Simulation summary

1. bare (110)-oriented molybdenum surface, surface Mo atom (bonded to 10 Mo, and to C and W of the adsorbate; level with the adsorbate-free surface's top heavy atom) beside the adsorbed product of the step W(CO)6 → W(CO)5* + CO*, coverage 0.89 per nm²: r²SCAN on r²SCAN+rVV10 geometries (remark: the product may have lower forms) ground-state Bader charge of Mo 0.19 e, final-state partial charge on Mo from Bader analysis, including the charge of the core hole -0.28 e